PBEsol run on Hf₂RuSi₂(010) surface in C2/m, No. 12, 4.0 Å slab finished: work function Φ = 4.4 eV